- hexagonal BaTiO$_{3}$ (P6$_{3}$/mmc): r²SCAN compression modulus 156 GPa; vs expt.: BaTiO3 (P4mm): bulk modulus 161.92 GPa